Co<sub>3</sub>Ni (No. 223) / DFT-r2SCAN / volume 10.8 Å³/atom